When interstitial O in amorphous Ga-Zn-O with an Ga/Zn atomic ratio of 1/2 (charge -2, as an oxide ion, with O bonded to Zn at 1.83 Å, Zn at 1.97 Å, Zn at 2.01 Å) is calculated with r²SCAN (remark: a learned potential made the glass), the harmonic wavenumber of the highest localised defect vibration (host immobilised) is 624 cm^-1 and the Bader charge of that O is -1.29 e.
When Bi substituting for Y in cubic Y2O3 (on the Y site with 6 O neighbours at a mean 2.28 Å, net spin 0 μB at charge -2 and 1 μB at charge -3, in a metastable form at charge -3) is calculated with r²SCAN (remark: one charge is never the lowest (negative U); one charge would lose its carrier to a band), the mass-weighted structural difference ΔQ = (Σ mi ΔR_i²)^½ between charge states -2 and -3 is 5.05 amu^½ Å and the max. atomic displacement, -2/-3 is 0.41 Å.
We ran HSE06 ΔSCF on r2SCAN+rVV10 geometries on a surface Zr atom (bonded to 6 O, and to N of the adsorbate; 1.5 Å below the adsorbate-free surface's top heavy atom) beside intact adsorbed HNMe2 on hydroxylated monoclinic ZrO2(-111) surface (4.5 bridging OH/nm²) (coverage 0.75 per nm²) (remark: its lab check passed, but had no case like this; less sure for a transition metal in a compound) and found that its binding energy offset of the zirconium 3d5/2 photoemission peak from the substrate's own peak is -0.28 eV.
When a shorted metal-ferroelectric-metal structure of Pca2_1 HfO2(001) with Mo-terminated MoN(0001) as top and bottom electrodes (8 cation planes thick, NiAs-type MoN strained to fit the film, abrupt single-domain model, polarization counted from cubic fluorite) is calculated with LDA on r2SCAN+rVV10 geometries (remark: the same calculation in r2SCAN+rVV10 missed its lab check; the electrode is strained by up to 5.7%; includes any change in the interface's bonding), the n-type SBH difference between polarization states (away from minus toward the electrode) is -0.62 eV.
We ran r²SCAN on Re substituting for Mg in cubic MgO (Fm-3m) (charge -1) and found that its Re–O distance to the 6 nearest O neighbors is 2.25 Å and its k_stretch(Re–O) for the 6 nearest O atoms is 8.4 eV/Å².
When the reaction Ga* + Cl* + HCOOH(g) → Ga(HCOO)* + HCl(g) at a top Ga atom (originally bonded to 3 N and 2 Cl) on 3/4-ML Cl-covered GaN(0001) (ML = one Cl per top Ga) (1.05 nm² cell) is calculated with HSE06-D3(BJ)//r2SCAN+rVV10 (remark: not checked against measurements; the polar slab has an unscreened field), the reaction energy of the ligand's uptake is -0.52 eV.
When a slab model of the orthorhombic Pca21 ZrO2 (100) surface (free-standing, 6 cation layers) (polar axis c, 1×2 cell, bare, doped with 1 Sn for Zr per 51 Å² cell, dopants in the outermost cation layer) is calculated with r2SCAN+rVV10 (remark: not checked against measurements; the doped film is only metastable), the average effective coordination number of Sn is 4.0, the avg. bond length (Sn) is 1.981 Å, the average Bader effective charge of Sn is 2.40 e and the bond-vector change averaged over bonds far from the dopants is 0.01 Å.
We ran binary-encounter-Bethe (BEB) theory on G0W0 levels//ωB97X-D3(BJ) on gaseous Ir(allyl)(CO)2 (name: (allyl)dicarbonyliridium) (remark: not checked against measurements) and found that its maximum of the total ionization cross section σ_ion(E) for electron collisions is 21.3 Å² and its incident electron energy at maximum ionization cross section is 77 eV.
When N on O's site next to interstitial Cu in alpha-Al2O3 (R-3c) (charge +3, spin 3/2, about C1 symmetry, nucleus: O with 4 Al at 1.89 to 2.17 Å and 1 Cu at 1.93 Å, 2.75 Å from the atom with the most spin) is calculated with PBEsol on HSE06 geometries, the ¹⁷O isotropic hyperfine coupling constant is -12.5 MHz, the ¹⁷O anisotropic HFCC A_aniso (A∥ = A_iso + 2A_aniso) is -9.33 MHz and the net unpaired spin inside the atomic Voronoi polyhedron is 0.167 electrons.
We ran HSE06-D3(BJ)//r2SCAN+rVV10 with a ωB97M-V cluster correction on the etch step (*O)3Si(NH2) + H2O(g) → (*O)2Si(NH2)(OH) + *OH (H2O breaking the Si-O back bond) on low-cristobalite SiO2(101) carrying 4.9 single silanol (≡Si–OH) sites per nm² (1.63 nm² cell) (remark: not checked against measurements) and found that its pre-reaction adsorption energy (negative = favorable) is -0.69 eV.
We ran PBEsol ΔSCF on r2SCAN+rVV10 geometries on an S atom (bonded to H and C, and to Ta of the surface) of intact adsorbed MeSH on distorted form of the adsorbate-free c-TaN(100) surface (coverage 0.65 per nm²) (remark: not checked against measurements; the thin slab distorts; the surface is metastable, as it has a lower form; the slab is probably too thin, so it may be 0.4 eV off) and found that its core-level S 2p3/2 binding-energy shift (relative to S bonded to H and C in gaseous MeSH, after adding the adsorbate-free surface's work function) is -1.68 eV.
We ran r²SCAN on an In atom (bonded to 4 O; to 5 O without the defect; 2.32 Å from the defect) at an O vacancy (charge 0; the missing O was bonded to 4 In; nearest metals In at 1.8 Å, In at 1.9 Å, In at 2.3 Å, In at 2.8 Å and Zn at 3.8 Å) in non-crystalline In–Ga–Zn oxide with [In]:[Ga]:[Zn] = 3:1:1 (remark: such values missed their lab check, which had only other elements; a learned potential made the glass; the structure isn't a minimum in HSE06; includes a lasting rearrangement of the glass) and found that its nuclear quadrupole interaction constant C_Q(¹¹⁵In) is -296 MHz and its electric-field-gradient (EFG) asymmetry η is 0.09.
When an O atom (neighbours Ga at 1.84 Å (which has 4 O), Ga at 1.91 Å (4 O), Zn at 2.00 Å (4 O); 3.77 Å from the defect) at an O vacancy holding one H (charge 0; as H on metal; the missing O was bonded to 1 In, 1 Ga and 1 Zn; nearest metals Ga at 1.3 Å, Zn at 2.2 Å, In at 2.3 Å, In at 3.1 Å and Ga at 3.5 Å) in amorphous InGaZnO4 cooled from the melt at 270 K/ps is calculated with r²SCAN (remark: not checked against measurements; a learned potential made the glass; it may ionize in a larger cell; this form is never the stable one in HSE06), the one-third of the trace of the ¹⁷O hyperfine tensor is -44.7 MHz, the smallest-magnitude principal component of the oxygen-17 hyperfine interaction is -39.0 MHz, the principal value of A(¹⁷O) with the second-largest magnitude is -39.0 MHz and the principal ¹⁷O HFCC (largest in magnitude) is -56.1 MHz.
We ran r2SCAN+rVV10 on a bilayer of ZrSSe (Se-Zr-S from the bottom) on GaSe with its upper layer shifted 5/6 of the cell's long diagonal from AbbA AcB stacking (sites lettered from the bottom, anions in capitals, strained to a common lattice, AbbA BaC is at 1/3) (remark: not checked against measurements) and found that its sliding energy relative to the AbbA BaC registry is 35.45 meV per unit cell, its van der Waals gap (distance between facing atomic planes) is 3.545 Å and its potential step (top vacuum minus bottom vacuum) is -46.7 mV.
When an O atom (bonded to 3 Ga; 3.54 Å from the defect) at an O vacancy (charge +2; the missing O was bonded to 3 Ga; nearest metals Ga at 1.8 Å, Ga at 1.9 Å, Ga at 3.3 Å, Ga at 3.5 Å and Ga at 3.6 Å) in amorphous InGaO_x (In/Ga = 1/5) is calculated with HSE06 on r2SCAN geometries (remark: such values missed their lab check; a learned potential made the glass; includes a lasting rearrangement of the glass), the C_Q (e²qQ/h) of ¹⁷O is 5.19 MHz.
When P interstitial migration in cubic ZrN (Fm-3m) (at rest P takes a site of N and pushes that atom out, under 1 bar each of PH3 and H2, as if the solution stayed dilute and no compound formed) is calculated with PBEsol + harmonic transition-state theory on rescaled r2SCAN geometries and vibrations (remark: not checked against measurements; the small cell strains the saddle, raising its energy), the log₁₀ of the permeability Φ (atoms m⁻¹ s⁻¹) at 100 °C is -91.5, the log₁₀ of the permeability Φ (atoms m⁻¹ s⁻¹) at 400 °C is -40.3 and the log₁₀ of the permeability Φ (atoms m⁻¹ s⁻¹) at 800 °C is -16.4.
When an H atom (neighbours Ga at 1.57 Å (which has 3 O); nearest O at 2.39 and 2.70 Å) at an O vacancy holding one H (charge 0; as H on metal; the missing O was bonded to 3 Ga; nearest metals Ga at 1.8 Å, Ga at 2.1 Å, Ga at 2.3 Å, Zn at 2.8 Å and Ga at 3.1 Å) in non-crystalline In–Ga–Zn oxide with [In]:[Ga]:[Zn] = 1:4:1 is calculated with LAK on r2SCAN geometries (remark: not checked against measurements; a learned potential made the glass; this form is never the stable one in HSE06), the ¹H Fermi contact hyperfine coupling is 5.0 MHz, the principal ¹H hyperfine coupling constant of least magnitude is 3.6 MHz, the ¹H HFCC (intermediate-magnitude principal component) is 3.7 MHz and the principal hyperfine parameter Aii of ¹H (largest in magnitude) is 7.8 MHz.
When a regular Si-Si bond with added OH near the interface of nitrided SiO2 on Si(001) (1.2 Å into the Si from interface 1) is calculated with HISS (remark: one site in one model; one charge is only metastable; a lower structure may be missing; its rebonding leaves an atom further out short of a bond; the defect moves or rebonds away from this site; the same calculation in HSE06 missed its lab check), the ε(+1/0) − E_VBM, Si is 1.59 eV.
When the reaction CCN* → CN* + C* on Ni/Si-terminated NiSi(111) is calculated with harmonic transition-state theory on RPBE//rev-vdW-DF2 (remark: the surface itself rearranges), the lg(k_rev/s⁻¹) at 300 °C, site-normalised, unit coverages is 2.4.
When CH2CHCH2(ads) → CH2CHCH(ads) + H(ads) on Ni-terminated δ-Ni2Si(100) (axes b < a < c), Si-precovered at 11.5 nm⁻² (1.05 nm² cell) is calculated with r2SCAN+rVV10//rev-vdW-DF2 (remark: the same calculation in rev-vdW-DF2 missed its lab check on clean surfaces' barriers; the surface itself rearranges; the layer rearranges into a higher form than its reference, and a lower one may exist; the barrier may be too high, as the path starts above the reactants' lowest state), the activation energy of the reverse reaction from the separately adsorbed products is 1.26 eV.
When an ordered monolayer of the carboxylic acid C5H10O2 (R-COOH → RCOO* + ½ H2, R = butyl) on bare (0001)-oriented titanium surface (4.49 molecules per nm², 1 per cell) is calculated with rev-vdW-DF2 (remark: not checked against measurements; r2SCAN+rVV10's magnetism here may be an artefact; a carboxylate has bent over, and binds through its carbon too; without spin, though the layer may be magnetic), the average reaction energy per adsorbate (uncoated surface and gas as reference, negative = favourable) is -5.15 eV and the monolayer formation energy per unit area from the uncoated surface and the gas (negative if favourable) is -23.1 eV/nm².
We ran r²SCAN on an extra Sb atom in amorphous Ta40W35Si25 (relaxed from the largest voids, mean over sites) (remark: a learned potential made the glass) and found that its QB(Sb) at the TS of the lowest-Ea hop is -0.67 e, its Bader volume of Sb at the saddle point of the lowest-barrier hop is 21.2 Å³, its m_Sb at the transition state (TS) of the lowest-barrier hop is 0 μB and its nearest-neighbor distance of Sb at the saddle point of the lowest-barrier hop is 2.56 Å.
When a Zn atom (bonded to 4 O at 1.92 to 2.01 Å) in amorphous GaZnO_x (Ga/Zn = 1/5) (defect-free, quenched sample 4) is calculated with HSE06 on r2SCAN geometries (remark: such values missed their lab check; a learned potential made the glass; the sign means little, as η is near 1), the ⁶⁷Zn quadrupolar coupling constant C_Q is -12.3 MHz.
When OH⁻ attack on an In(OH)2(H2O)-NHIn(OH)2(H2O) cluster representing InN with In–N bond rupture in aqueous medium (3 further explicit waters, etchant at 1 mol/L, hydrolysis) is calculated with LC-ωPBE-D3(BJ)/SMD//B3LYP-D4 (remark: this method missed its lab check; the change with temperature is unreliable; the metal has fewer neighbors than in many solids, so may react far more easily than its film; the metal may hold too few waters; ωB97M-V's barriers on metals are below measured ones; forms with a further bridge, which can be much lower, were left out), the common logarithm of the transition-state theory (TST) rate per bond per second in 1 molar etchant at 80 °C is 3.2.